crystal, symmetry, functional, remark, E_form [eV per atom]
monoclinic In4GaBN6, Cm, optB88-vdW, doubtful: it includes the strain energy of another functional's geometry, -0.17
monoclinic CdZn3O4, Pm, PBEsol, -, -1.35